Relaxed structures from a DFT study of Co on Ge's site in Ge4Se3S (P-1)

They can include metastable forms and reference structures, such as a clean host or a free molecule. Learned potentials proposed many of the starting structures, and made any amorphous part.

A periodic cell (CoGe31S8Se24, charge +2, atomic moments summing to 2.7 μB), relaxed in r2SCAN+rVV10 with forces of up to 0.23 eV/Å left:
64
Lattice="-11.7588 0.0165 -0.0215 3.5389 -2.9523 -10.8487 -3.7098 -11.5476 0.0072" pbc="T T T"
Ge -7.042 -7.501 -9.679
Ge -5.885 -13.42 -9.541
Ge -9.259 -10.648 -9.489
Ge -3.388 -10.616 -9.452
Ge -1.092 -7.72 -9.548
Ge -4.578 -4.732 -9.464
Ge 1.33 -4.9 -9.437
Se -2.375 -13.942 -9.259
Se 0.049 -11.235 -9.296
Se -9.464 -8.073 -9.268
Se -8.409 -13.77 -9.192
Se -5.9 -10.912 -9.199
Se -3.563 -8.096 -9.208
Se -1.182 -5.207 -9.2
Se -7.129 -4.871 -9.21
Co -11.753 -13.684 -9.128
Se -6.541 -7.934 -7.157
S -2.895 -11.044 -7.114
S -8.835 -10.92 -7.088
Se -0.605 -8.15 -7.082
S -9.971 -5.228 -7.071
S -4.101 -5.149 -7.097
Se -1.696 -2.265 -7.071
Ge -12.262 -10.683 -6.856
Se -7.538 -2.27 -6.853
Ge -9.879 -7.638 -6.772
Ge 0.835 -1.902 -6.794
Ge -8.739 -13.321 -6.65
Ge -6.484 -10.466 -6.721
Ge -4.051 -7.553 -6.724
Ge -7.601 -4.822 -6.675
Ge -1.72 -4.796 -6.722
Ge -4.335 -9.711 -4.203
Ge -2.02 -6.912 -4.164
Ge -5.446 -3.928 -4.16
Ge -3.114 -1.142 -4.197
Ge -12.744 -12.619 -4.113
Ge -10.248 -9.658 -4.137
Ge -7.925 -6.879 -4.147
Ge 0.417 -3.913 -4.132
Se -10.231 -12.184 -3.797
Se -4.32 -12.247 -3.843
S -7.868 -9.278 -3.782
S -1.967 -9.319 -3.805
Se -5.421 -6.45 -3.802
Se -11.291 -6.426 -3.804
S -8.98 -3.488 -3.77
S -3.083 -3.534 -3.764
Se -4.878 -9.351 -1.707
Se -10.775 -9.288 -1.66
Se -8.355 -6.385 -1.666
Se -2.488 -6.444 -1.664
Se -11.905 -3.505 -1.657
Se -6.008 -3.519 -1.679
Se -3.57 -0.643 -1.695
Se -9.47 -0.612 -1.633
Ge -7.379 -9.669 -1.422
Ge -13.296 -9.614 -1.44
Ge -8.508 -3.856 -1.412
Ge -2.646 -3.918 -1.386
Ge -4.954 -6.856 -1.305
Ge -10.833 -6.772 -1.303
Ge -6.057 -1.007 -1.325
Ge -0.223 -0.994 -1.343

A periodic cell (CoGe31S8Se24, charge +2, atomic moments summing to 4.1 μB), relaxed in r2SCAN+rVV10 with forces of up to 0.12 eV/Å left:
64
Lattice="-11.7588 0.0165 -0.0215 3.5389 -2.9523 -10.8487 -3.7098 -11.5476 0.0072" pbc="T T T"
Ge -5.917 -13.451 -9.559
Ge -9.25 -10.563 -9.457
Ge -1.089 -7.693 -9.534
Ge -6.991 -7.596 -9.537
Ge -3.413 -10.624 -9.447
Ge 1.349 -4.866 -9.426
Ge -4.585 -4.797 -9.447
Se -2.443 -13.89 -9.278
Se 0.018 -11.023 -9.285
Se -8.455 -13.809 -9.244
Se -5.937 -10.927 -9.242
Se -3.579 -8.085 -9.249
Se -9.463 -8.037 -9.221
Se -1.175 -5.176 -9.232
Se -7.102 -5.058 -9.186
Co -11.885 -13.362 -9.134
S -2.935 -10.99 -7.099
S -8.838 -10.94 -7.078
S -9.985 -5.159 -7.059
S -4.102 -5.174 -7.083
Se -1.75 -2.265 -7.074
Se -6.533 -8.007 -7.045
Se -0.652 -8.046 -7.044
Se -7.57 -2.257 -6.914
Ge -12.301 -10.576 -6.814
Ge -6.465 -10.557 -6.753
Ge -4.019 -7.593 -6.764
Ge 0.783 -1.86 -6.793
Ge -8.753 -13.351 -6.734
Ge -9.905 -7.569 -6.722
Ge -7.602 -4.79 -6.666
Ge -1.722 -4.801 -6.749
Ge -12.699 -12.655 -4.173
Ge -10.207 -9.695 -4.152
Ge -4.354 -9.698 -4.16
Ge -2.03 -6.901 -4.169
Ge -3.121 -1.145 -4.179
Ge -7.89 -6.911 -4.125
Ge -5.441 -3.963 -4.143
Ge 0.426 -3.913 -4.146
Se -4.315 -12.253 -3.871
Se -11.281 -6.44 -3.854
Se -10.19 -12.225 -3.82
S -7.835 -9.315 -3.762
S -1.968 -9.315 -3.831
Se -5.387 -6.485 -3.778
S -3.062 -3.558 -3.802
S -8.959 -3.521 -3.796
Se -10.768 -9.305 -1.671
Se -11.872 -3.53 -1.658
Se -5.99 -3.549 -1.659
Se -3.552 -0.677 -1.661
Se -9.456 -0.622 -1.669
Se -4.839 -9.38 -1.643
Se -8.361 -6.407 -1.641
Se -2.447 -6.432 -1.643
Ge -13.288 -9.625 -1.491
Ge -7.359 -9.703 -1.388
Ge -10.854 -6.788 -1.352
Ge -8.505 -3.876 -1.426
Ge -2.62 -3.901 -1.429
Ge -0.191 -1.021 -1.386
Ge -4.909 -6.861 -1.257
Ge -6.053 -1.03 -1.335

A periodic cell (CoGe31S8Se24, charge +2, atomic moments summing to 0.8 μB), relaxed in r2SCAN+rVV10 with forces of up to 0.10 eV/Å left:
64
Lattice="-11.7588 0.0165 -0.0215 3.5389 -2.9523 -10.8487 -3.7098 -11.5476 0.0072" pbc="T T T"
Ge -6.094 -13.289 -9.632
Ge -1.073 -7.685 -9.569
Ge -7.096 -7.495 -9.622
Ge -3.417 -10.569 -9.488
Ge -4.65 -4.663 -9.456
Ge -9.229 -10.682 -9.389
Ge 1.457 -4.946 -9.381
Se -1.968 -13.951 -9.252
Se -9.503 -8.094 -9.254
Se -1.106 -5.153 -9.26
Se 0.088 -11.439 -9.229
Se -5.987 -10.809 -9.227
Se -3.576 -8.039 -9.249
Co -11.373 -13.768 -9.114
Se -8.73 -13.714 -9.109
Se -7.173 -4.788 -9.126
Se -1.723 -2.198 -7.201
S -2.918 -11.02 -7.143
Se -0.616 -8.143 -7.1
Se -6.562 -7.866 -7.125
S -4.09 -5.079 -7.124
S -8.879 -10.881 -6.99
S -9.973 -5.243 -7.014
Se -7.669 -2.251 -6.863
Ge -12.3 -10.67 -6.818
Ge -4.043 -7.487 -6.77
Ge -1.7 -4.723 -6.803
Ge 0.838 -1.86 -6.847
Ge -6.498 -10.426 -6.718
Ge -9.883 -7.673 -6.738
Ge -7.631 -4.806 -6.553
Ge -8.875 -13.28 -6.484
Ge -4.339 -9.715 -4.225
Ge -2.018 -6.913 -4.154
Ge -3.108 -1.175 -4.167
Ge -10.262 -9.668 -4.079
Ge -7.93 -6.9 -4.097
Ge -5.412 -3.973 -4.143
Ge 0.433 -3.941 -4.13
Ge -12.767 -12.613 -4.05
Se -4.289 -12.286 -3.948
Se -5.391 -6.511 -3.863
Se -10.228 -12.218 -3.827
S -7.875 -9.318 -3.775
S -1.953 -9.342 -3.837
Se -11.263 -6.47 -3.819
S -3.027 -3.586 -3.828
S -8.949 -3.502 -3.793
Se -4.858 -9.394 -1.714
Se -5.938 -3.577 -1.661
Se -3.507 -0.704 -1.658
Se -10.808 -9.31 -1.583
Se -2.454 -6.483 -1.63
Se -8.325 -6.42 -1.612
Se -11.87 -3.535 -1.637
Se -9.491 -0.623 -1.582
Ge -13.35 -9.611 -1.482
Ge -0.257 -1.015 -1.459
Ge -7.36 -9.721 -1.423
Ge -4.943 -6.873 -1.367
Ge -8.466 -3.877 -1.423
Ge -2.618 -3.94 -1.444
Ge -10.839 -6.771 -1.309
Ge -6.015 -1.064 -1.335

A periodic cell (CoGe31S8Se24, charge +1), relaxed in r2SCAN+rVV10 with forces of up to 0.15 eV/Å left:
64
Lattice="-11.7588 0.0165 -0.0215 3.5389 -2.9523 -10.8487 -3.7098 -11.5476 0.0072" pbc="T T T"
Ge -6.983 -7.671 -9.56
Ge -5.782 -13.447 -9.494
Ge -4.481 -4.791 -9.456
Ge -1.044 -7.767 -9.389
Ge 1.412 -4.788 -9.37
Se -8.31 -13.793 -9.276
Ge -11.766 -13.137 -9.262
Ge -3.287 -10.571 -9.264
Se -7.015 -5.127 -9.251
Se -5.848 -10.929 -9.207
Ge -9.543 -10.574 -9.185
Se -9.501 -8.027 -9.176
Se -3.566 -8.045 -9.227
Se -1.092 -5.204 -9.152
Se -2.46 -13.762 -9.105
Se -0.15 -10.806 -8.243
Se -6.527 -8.007 -7.065
S -4.067 -5.118 -7.081
S -8.74 -10.955 -6.967
S -9.912 -5.146 -7.036
Se -1.691 -2.218 -6.991
Se -7.511 -2.318 -6.944
S -2.977 -10.809 -6.796
Se -0.734 -7.985 -6.819
Ge -4.024 -7.54 -6.754
Ge -4.975 -1.854 -6.768
Ge -6.383 -10.535 -6.732
Ge -9.922 -7.543 -6.685
Ge -7.496 -4.844 -6.739
Ge -1.688 -4.761 -6.678
Ge -2.898 -13.279 -6.612
Co -0.956 -10.201 -5.993
Ge -4.408 -9.83 -4.377
Ge -12.593 -12.607 -4.308
Ge -10.338 -9.851 -4.306
Ge -2.013 -6.869 -4.294
Ge -7.991 -6.921 -4.206
Ge 0.421 -3.891 -4.182
Ge -3.123 -1.212 -4.171
S -1.95 -9.385 -4.065
Ge -5.477 -3.979 -4.148
S -7.993 -9.351 -3.909
Se -5.461 -6.51 -3.864
Se -11.28 -6.422 -3.86
S -8.952 -3.449 -3.903
Se -10.131 -12.305 -3.843
Se -4.322 -12.324 -3.844
S -3.08 -3.613 -3.805
Se -10.826 -9.335 -1.851
Se -4.917 -9.388 -1.805
Se -9.442 -0.649 -1.839
Se -2.513 -6.528 -1.726
Se -8.415 -6.395 -1.703
Se -11.864 -3.565 -1.696
Se -5.984 -3.599 -1.65
Se -3.549 -0.681 -1.668
Ge -13.305 -9.688 -1.645
Ge -7.428 -9.693 -1.516
Ge -8.523 -3.851 -1.498
Ge -5.011 -6.894 -1.39
Ge -10.896 -6.818 -1.374
Ge -2.629 -3.986 -1.442
Ge -6.034 -1.077 -1.306
Ge -0.174 -1.042 -1.35

A periodic cell (CoGe31S8Se24, charge +1, atomic moments summing to 2 μB), relaxed in r2SCAN+rVV10 with forces of up to 0.17 eV/Å left:
64
Lattice="-11.7588 0.0165 -0.0215 3.5389 -2.9523 -10.8487 -3.7098 -11.5476 0.0072" pbc="T T T"
Ge -6.986 -7.676 -9.554
Ge -5.877 -13.446 -9.538
Ge -4.512 -4.8 -9.472
Ge -1.053 -7.686 -9.439
Ge 1.382 -4.776 -9.385
Se -8.381 -13.81 -9.284
Ge -11.807 -13.237 -9.348
Se -5.987 -10.915 -9.29
Ge -9.51 -10.564 -9.262
Ge -3.431 -10.579 -9.344
Se -9.489 -8.028 -9.197
Se -3.567 -8.041 -9.246
Se -7.033 -5.132 -9.249
Se -1.144 -5.129 -9.242
Se -2.498 -13.782 -9.139
Se -0.164 -10.862 -8.479
S -4.087 -5.152 -7.09
S -8.803 -10.953 -6.994
S -3.247 -10.892 -6.955
Se -6.53 -8.02 -7.045
S -9.917 -5.123 -7.04
Se -7.572 -2.288 -6.954
Se -1.788 -2.212 -7.025
Se -0.686 -7.805 -6.923
Ge -6.42 -10.572 -6.784
Ge -4.032 -7.561 -6.76
Ge -5.044 -1.835 -6.769
Ge -9.91 -7.522 -6.691
Ge -7.516 -4.811 -6.749
Ge -1.707 -4.762 -6.744
Ge -3.011 -13.287 -6.632
Co -1.191 -10.092 -6.345
Ge -4.36 -9.801 -4.214
Ge -10.169 -9.728 -4.167
Ge -1.971 -6.917 -4.24
Ge -11.307 -3.919 -4.152
Ge -8.943 -1.152 -4.2
S -1.887 -9.434 -4.071
Ge -7.902 -6.916 -4.147
Ge -5.432 -3.966 -4.128
Ge -3.125 -1.18 -4.137
Se -11.247 -6.465 -3.858
Se -10.148 -12.269 -3.845
Se -4.309 -12.315 -3.823
S -7.803 -9.335 -3.826
Se -5.387 -6.511 -3.848
S -3.041 -3.593 -3.793
S -8.913 -3.541 -3.842
Se -4.813 -9.374 -1.675
Se -10.733 -9.349 -1.696
Se -2.451 -6.53 -1.669
Se -8.353 -6.43 -1.653
Se -9.407 -0.7 -1.697
Ge -13.234 -9.724 -1.59
Se -11.842 -3.571 -1.645
Se -5.959 -3.58 -1.644
Se -3.524 -0.686 -1.634
Ge -8.483 -3.892 -1.453
Ge -7.342 -9.7 -1.447
Ge -4.94 -6.859 -1.362
Ge -2.593 -3.989 -1.43
Ge -10.849 -6.815 -1.343
Ge -6.028 -1.05 -1.336
Ge -0.153 -1.051 -1.317

A periodic cell (CoGe31S8Se24, charge +3), relaxed in r2SCAN+rVV10 with forces of up to 0.17 eV/Å left:
64
Lattice="-11.7588 0.0165 -0.0215 3.5389 -2.9523 -10.8487 -3.7098 -11.5476 0.0072" pbc="T T T"
Ge -5.812 -13.418 -9.605
Ge -7.045 -7.661 -9.572
Ge -1.09 -7.701 -9.502
Ge -4.551 -4.844 -9.515
Ge -3.407 -10.557 -9.387
Ge 1.392 -4.806 -9.389
Se -8.358 -13.788 -9.301
Ge -11.827 -13.169 -9.288
Se -5.945 -10.892 -9.3
Se -3.6 -8.028 -9.331
Se -1.131 -5.158 -9.254
Se -2.504 -13.781 -9.203
Ge -9.627 -10.511 -9.209
Se -9.569 -7.995 -9.201
Se -7.083 -5.114 -9.248
Se -0.32 -10.766 -8.457
Se -6.563 -8.005 -7.068
S -4.103 -5.118 -7.137
Se -1.769 -2.191 -7.086
S -8.844 -10.896 -6.975
S -3.134 -10.797 -6.966
Se -0.83 -7.909 -6.964
S -9.962 -5.11 -7.028
Se -7.615 -2.224 -6.913
Ge -6.441 -10.537 -6.798
Ge -4.055 -7.531 -6.825
Ge -8.823 -13.295 -6.68
Ge -2.979 -13.291 -6.694
Ge -9.953 -7.518 -6.668
Ge -7.557 -4.786 -6.736
Ge -1.725 -4.739 -6.743
Co -1.182 -10.088 -6.333
Ge -4.283 -9.824 -4.335
S -1.842 -9.481 -4.268
Ge -1.957 -6.998 -4.279
Ge -12.656 -12.638 -4.176
Ge -7.909 -6.927 -4.16
Ge -5.428 -3.969 -4.167
Ge -11.296 -3.939 -4.191
Ge -3.07 -1.214 -4.202
Ge -10.222 -9.718 -4.134
Se -4.25 -12.353 -3.907
Se -10.138 -12.261 -3.91
Se -11.237 -6.518 -3.893
Se -5.383 -6.522 -3.909
S -3.036 -3.627 -3.863
S -8.935 -3.51 -3.851
S -7.839 -9.327 -3.837
Se -4.702 -9.431 -1.789
Se -2.406 -6.628 -1.732
Se -8.335 -6.428 -1.679
Se -11.85 -3.62 -1.687
Se -5.948 -3.571 -1.688
Se -9.401 -0.735 -1.654
Se -3.468 -0.722 -1.703
Se -10.664 -9.363 -1.626
Ge -7.24 -9.732 -1.482
Ge -2.591 -4.077 -1.498
Ge -8.475 -3.881 -1.469
Ge -4.898 -6.928 -1.437
Ge -10.818 -6.836 -1.37
Ge -0.157 -1.095 -1.391
Ge -5.975 -1.048 -1.414
Ge -13.011 -9.904 -0.743

A periodic cell (CoGe31S8Se24, charge -1, atomic moments summing to 1.9 μB), relaxed in r2SCAN+rVV10 with forces of up to 0.15 eV/Å left:
64
Lattice="-11.7588 0.0165 -0.0215 3.5389 -2.9523 -10.8487 -3.7098 -11.5476 0.0072" pbc="T T T"
Ge -11.756 -13.332 -9.622
Ge -5.802 -13.446 -9.478
Ge -9.373 -10.567 -9.525
Ge -6.957 -7.655 -9.521
Ge -4.48 -4.831 -9.424
Ge 1.383 -4.769 -9.396
Se -8.324 -13.838 -9.261
Se -0.066 -10.9 -9.254
Ge -0.994 -7.77 -9.349
Se -2.488 -13.771 -9.18
Se -5.862 -10.927 -9.199
Ge -3.285 -10.645 -9.195
Se -3.511 -8.097 -9.175
Se -9.454 -8.018 -9.228
Se -1.113 -5.19 -9.186
Se -7.005 -5.121 -9.228
S -8.855 -10.925 -7.127
S -4.043 -5.162 -7.056
S -9.923 -5.113 -7.067
Se -7.592 -2.17 -7.111
Se -6.514 -8.017 -7.033
Se -1.706 -2.269 -6.991
Se -0.602 -8.047 -6.868
Ge -8.797 -13.318 -6.791
S -2.976 -10.925 -6.834
Ge -2.89 -13.281 -6.659
Ge -6.482 -10.567 -6.732
Ge -3.993 -7.582 -6.722
Ge -9.909 -7.545 -6.718
Ge -1.641 -4.812 -6.706
Ge -7.541 -4.696 -6.732
Co -1.023 -10.224 -5.626
Ge -12.621 -12.511 -4.232
Ge -10.421 -9.849 -4.215
Ge -4.466 -9.759 -4.224
Ge -7.928 -6.927 -4.202
Ge -2.041 -6.844 -4.219
Ge 0.411 -3.881 -4.156
Ge -3.13 -1.202 -4.176
Ge -5.452 -4.031 -4.147
S -8.004 -9.352 -3.879
Se -11.27 -6.422 -3.869
S -8.963 -3.41 -3.898
Se -10.131 -12.317 -3.792
Se -4.337 -12.292 -3.826
S -2.084 -9.287 -3.848
Se -5.406 -6.536 -3.775
S -3.063 -3.601 -3.787
Se -4.942 -9.413 -1.702
Se -10.827 -9.342 -1.739
Se -2.447 -6.47 -1.68
Se -8.388 -6.387 -1.701
Se -11.838 -3.568 -1.656
Se -3.569 -0.67 -1.656
Se -9.454 -0.612 -1.748
Se -5.968 -3.616 -1.645
Ge -7.484 -9.677 -1.499
Ge -13.323 -9.648 -1.464
Ge -8.501 -3.851 -1.513
Ge -10.873 -6.79 -1.375
Ge -2.605 -3.941 -1.411
Ge -6.037 -1.108 -1.283
Ge -0.189 -1.042 -1.326
Ge -4.908 -6.922 -1.176

A periodic cell (CoGe31S8Se24, charge -3), relaxed in r2SCAN+rVV10 with forces of up to 0.18 eV/Å left:
64
Lattice="-11.7588 0.0165 -0.0215 3.5389 -2.9523 -10.8487 -3.7098 -11.5476 0.0072" pbc="T T T"
Ge -11.732 -13.361 -9.655
Ge -9.341 -10.575 -9.551
Ge -5.791 -13.496 -9.489
Ge -6.957 -7.667 -9.543
Ge -0.972 -7.788 -9.356
Ge -4.481 -4.848 -9.429
Ge 1.389 -4.774 -9.398
Se -8.312 -13.859 -9.241
Se -2.471 -13.782 -9.194
Se -5.843 -10.967 -9.218
Se -0.022 -10.924 -9.244
Ge -3.249 -10.663 -9.172
Se -3.487 -8.109 -9.164
Se -9.439 -8.033 -9.195
Se -1.115 -5.2 -9.208
Se -7.003 -5.147 -9.213
S -8.818 -10.939 -7.155
S -4.005 -5.188 -7.066
S -9.934 -5.116 -7.053
Se -7.618 -2.174 -7.12
Se -6.495 -8.046 -7.047
Se -1.694 -2.28 -6.999
Se -0.627 -8.085 -6.871
S -2.921 -10.911 -6.821
Ge -6.445 -10.598 -6.758
Ge -8.825 -13.314 -6.742
Ge -3.975 -7.601 -6.699
Ge -1.598 -4.829 -6.713
Ge -7.557 -4.688 -6.678
Ge -2.87 -13.296 -6.626
Ge -9.908 -7.57 -6.636
Co -1.226 -10.045 -5.404
Ge -10.836 -9.801 -4.578
Ge -12.803 -12.139 -4.525
Ge -11.183 -3.949 -4.189
Ge -4.675 -9.636 -4.073
Ge -7.812 -7.062 -4.117
Ge -2.056 -6.819 -4.116
Ge -5.468 -3.98 -4.12
Ge -3.252 -1.112 -4.096
Se -10.249 -12.289 -3.961
S -8.879 -3.749 -3.894
Se -4.469 -12.184 -3.816
S -7.588 -9.402 -3.818
Se -11.283 -6.481 -3.849
S -3.088 -3.542 -3.782
S -2.15 -9.214 -3.736
Se -5.327 -6.478 -3.732
Se -10.815 -9.397 -1.912
Se -9.504 -0.586 -1.898
Se -6.004 -3.566 -1.661
Se -11.824 -3.523 -1.69
Se -8.289 -6.577 -1.615
Se -2.386 -6.4 -1.605
Ge -8.524 -4.005 -1.603
Se -3.652 -0.682 -1.611
Ge -7.433 -9.648 -1.492
Se -4.839 -9.359 -1.545
Ge -6.189 -1.008 -1.474
Ge -13.252 -9.687 -1.37
Ge -10.797 -6.919 -1.375
Ge -2.58 -3.859 -1.43
Ge -0.191 -1.009 -1.366
Ge -4.847 -6.851 -1.127

A periodic cell (CoGe31S8Se24, charge -2, atomic moments summing to 1.3 μB), relaxed in r2SCAN+rVV10 with forces of up to 0.11 eV/Å left:
64
Lattice="-11.7588 0.0165 -0.0215 3.5389 -2.9523 -10.8487 -3.7098 -11.5476 0.0072" pbc="T T T"
Ge -11.753 -13.363 -9.615
Ge -5.823 -13.49 -9.506
Ge -9.364 -10.578 -9.547
Ge -6.973 -7.669 -9.531
Ge -4.503 -4.852 -9.433
Ge 1.384 -4.801 -9.368
Se -8.344 -13.859 -9.268
Se -5.89 -10.965 -9.251
Ge -0.981 -7.806 -9.312
Se -2.492 -13.799 -9.174
Se -0.054 -10.918 -9.247
Ge -3.309 -10.666 -9.23
Se -3.501 -8.114 -9.184
Se -9.452 -8.041 -9.185
Se -1.115 -5.226 -9.179
Se -7.02 -5.142 -9.207
S -8.833 -10.948 -7.151
S -4.05 -5.186 -7.07
Se -7.611 -2.175 -7.099
Se -6.504 -8.054 -7.044
S -9.944 -5.131 -7.037
Se -1.739 -2.291 -7.014
S -3.028 -10.928 -6.873
Ge -8.809 -13.334 -6.777
Ge -6.454 -10.611 -6.765
Se -0.625 -8.108 -6.825
Ge -2.934 -13.278 -6.662
Ge -3.986 -7.609 -6.728
Ge -1.653 -4.822 -6.708
Ge -7.566 -4.702 -6.695
Ge -9.901 -7.593 -6.622
Co -1.176 -10.285 -5.516
Ge -10.729 -9.902 -4.576
Ge -12.612 -12.421 -4.252
Ge -7.76 -7.045 -4.177
Ge -2.032 -6.828 -4.204
Ge 0.42 -3.865 -4.154
Ge -4.638 -9.627 -4.08
Ge -5.433 -4.009 -4.125
Ge -3.178 -1.136 -4.109
Se -10.158 -12.333 -3.893
Se -11.246 -6.391 -3.886
S -8.983 -3.43 -3.906
Se -4.403 -12.198 -3.819
S -7.62 -9.37 -3.82
S -2.159 -9.239 -3.805
S -3.066 -3.553 -3.765
Se -5.289 -6.489 -3.723
Se -10.81 -9.344 -1.964
Se -9.463 -0.568 -1.77
Se -8.33 -6.416 -1.709
Se -11.845 -3.524 -1.652
Se -4.833 -9.39 -1.551
Se -2.362 -6.427 -1.645
Ge -8.516 -3.878 -1.555
Se -5.993 -3.557 -1.649
Se -3.598 -0.645 -1.617
Ge -13.261 -9.597 -1.459
Ge -7.422 -9.61 -1.497
Ge -10.814 -6.851 -1.42
Ge -2.594 -3.903 -1.397
Ge -6.094 -1.023 -1.371
Ge -0.198 -0.999 -1.349
Ge -4.803 -6.892 -1.09

A periodic cell (CoGe31S8Se24, charge -2, atomic moments summing to 2.6 μB), relaxed in r2SCAN+rVV10 with forces of up to 0.10 eV/Å left:
64
Lattice="-11.7588 0.0165 -0.0215 3.5389 -2.9523 -10.8487 -3.7098 -11.5476 0.0072" pbc="T T T"
Ge -11.751 -13.342 -9.604
Ge -5.802 -13.455 -9.485
Ge -9.364 -10.565 -9.514
Ge -6.967 -7.651 -9.537
Ge -0.992 -7.755 -9.357
Ge -4.497 -4.835 -9.434
Ge 1.395 -4.773 -9.375
Se -8.33 -13.839 -9.268
Se -2.479 -13.779 -9.152
Se -5.872 -10.936 -9.212
Se -0.059 -10.899 -9.215
Ge -3.296 -10.64 -9.204
Se -3.509 -8.091 -9.179
Se -9.454 -8.022 -9.188
Se -1.11 -5.18 -9.188
Se -7.01 -5.127 -9.208
S -8.848 -10.931 -7.121
S -4.032 -5.158 -7.066
Se -7.6 -2.165 -7.083
Se -6.508 -8.027 -7.045
S -9.926 -5.126 -7.035
Se -1.719 -2.267 -6.995
Se -0.645 -8 -6.868
Ge -8.794 -13.326 -6.779
S -3.013 -10.895 -6.835
Ge -6.471 -10.573 -6.728
Ge -3.992 -7.576 -6.722
Ge -1.63 -4.811 -6.693
Ge -7.551 -4.692 -6.664
Ge -2.919 -13.266 -6.622
Ge -9.924 -7.56 -6.645
Co -1.093 -10.157 -5.656
Ge -10.682 -10.009 -4.453
Ge -12.564 -12.315 -4.432
Ge -11.238 -3.934 -4.19
Ge -4.642 -9.638 -4.095
Ge -7.825 -7.033 -4.138
Ge -2.098 -6.79 -4.14
Ge -5.434 -4.026 -4.123
Ge -3.166 -1.146 -4.117
Se -10.124 -12.372 -3.9
Se -11.293 -6.473 -3.874
S -8.917 -3.649 -3.901
Se -4.394 -12.208 -3.831
S -7.703 -9.376 -3.835
S -2.195 -9.192 -3.829
S -3.059 -3.567 -3.773
Se -5.327 -6.51 -3.715
Se -10.848 -9.413 -1.926
Se -9.459 -0.574 -1.895
Se -11.823 -3.548 -1.675
Se -4.88 -9.395 -1.561
Se -8.331 -6.515 -1.645
Se -2.399 -6.413 -1.61
Ge -8.532 -3.956 -1.585
Se -5.987 -3.601 -1.649
Se -3.602 -0.667 -1.622
Ge -13.327 -9.639 -1.495
Ge -7.465 -9.635 -1.509
Ge -10.827 -6.902 -1.412
Ge -2.583 -3.875 -1.408
Ge -6.094 -1.075 -1.354
Ge -0.158 -1.03 -1.373
Ge -4.848 -6.896 -1.088

A periodic cell (CoGe31S8Se24, atomic moments summing to 1.1 μB), relaxed in r2SCAN+rVV10 with forces of up to 0.12 eV/Å left:
64
Lattice="-11.7588 0.0165 -0.0215 3.5389 -2.9523 -10.8487 -3.7098 -11.5476 0.0072" pbc="T T T"
Ge -5.866 -13.442 -9.512
Ge -6.967 -7.68 -9.535
Ge -1.022 -7.711 -9.422
Ge -4.507 -4.805 -9.447
Ge 1.394 -4.782 -9.386
Ge -11.806 -13.155 -9.325
Ge -3.411 -10.614 -9.317
Se -8.367 -13.819 -9.241
Se -5.985 -10.919 -9.241
Ge -9.566 -10.564 -9.216
Se -3.542 -8.068 -9.213
Se -9.469 -8.026 -9.181
Se -7.031 -5.132 -9.237
Se -1.123 -5.141 -9.202
Se -2.488 -13.782 -9.144
Se -0.241 -10.781 -8.457
S -4.056 -5.149 -7.08
S -8.81 -10.946 -6.97
Se -6.521 -8.021 -7.04
S -9.905 -5.13 -7.048
Se -7.567 -2.275 -6.956
Se -1.757 -2.233 -7.012
S -3.172 -10.909 -6.913
Se -0.657 -7.871 -6.89
Ge -4.011 -7.57 -6.754
Ge -6.417 -10.567 -6.742
Ge -9.9 -7.528 -6.675
Ge -7.506 -4.806 -6.732
Ge -1.676 -4.771 -6.715
Ge -5.039 -1.829 -6.734
Ge -2.979 -13.287 -6.641
Co -1.122 -10.139 -6.263
Ge -4.4 -9.802 -4.29
Ge -1.974 -6.905 -4.315
Ge -12.634 -12.678 -4.246
Ge -10.211 -9.74 -4.191
S -1.928 -9.418 -4.153
Ge -7.929 -6.913 -4.146
Ge -5.462 -3.95 -4.118
Ge 0.443 -3.925 -4.15
Ge -3.132 -1.185 -4.132
S -8.925 -3.526 -3.854
Se -10.138 -12.269 -3.816
Se -4.325 -12.304 -3.822
S -7.855 -9.336 -3.814
Se -11.253 -6.45 -3.849
Se -5.413 -6.486 -3.832
S -3.073 -3.589 -3.783
Ge -13.27 -9.699 -1.691
Se -4.828 -9.384 -1.723
Se -10.767 -9.34 -1.708
Se -2.458 -6.518 -1.722
Se -11.838 -3.569 -1.656
Se -9.43 -0.668 -1.745
Se -8.38 -6.414 -1.643
Se -5.967 -3.583 -1.628
Se -3.539 -0.671 -1.633
Ge -8.499 -3.874 -1.464
Ge -7.349 -9.682 -1.442
Ge -4.941 -6.873 -1.358
Ge -2.595 -3.983 -1.423
Ge -10.879 -6.811 -1.341
Ge -6.04 -1.051 -1.306
Ge -0.165 -1.047 -1.325
